Computed values

| crystal | space group | functional | result |
|---|---|---|---|
| Zr2NbPt | P4/mmm | r2SCAN | interband part of Im ε(ω) at a photon energy of 3 eV 12; interband part of Im ε(ω) at a photon energy of 5 eV 11 |
| HfTaV2Ge2 | No. 99 | r2SCAN | V spin moment magnitude (with SOC) 0.60 μ_B |
| Pd2CuAg2 | No. 15 | r2SCAN | avg. Bader vol. (Pd) 16.2 Å³; avg. Bader vol. (Cu) 12.2 Å³; avg. Bader vol. (Ag) 15.7 Å³ |
| C30H22N4O8 | No. 2 | r²SCAN+rVV10 | hole mass 5° off the a-axis 10 m_0; effective mass of holes at 19° to the ab-plane normal 21 m_0 |
| Li6NiO4 | Pmmn | r²SCAN+U shifted to the HSE06 gap | E_onset (direct absorption, α = 1/μm) 4.60 eV; theoretical onset–gap separation (E_onset − E_gap) 0.62 eV; E_onset (direct absorption, α = 10/μm) 4.98 eV; α_dir(589 nm) 0.00 per μm; ideal solar cell efficiency for a 0.5 μm thick absorber with direct absorption only 0.0 % |
| TiTaMnRh | No. 99 | r2SCAN | mean interband ε″ (800–2500 nm) 35 |
| C3HI2NS | P21/c | r²SCAN+rVV10 | H-site Vzz 2.87 ×10²¹ V/m²; EFG asymmetry parameter η at the H site 0.09; magnitude of e²qQ/h at the H site 0.198 MHz; H NQR frequency ν_NQR (highest line) 0.153 MHz; N-site Vzz -7.46 ×10²¹ V/m²; EFG asymmetry parameter η at the N site 0.05 |
| Na6SnO5 | I4mm | r2SCAN | CBM effective mass 0.37 m_0 |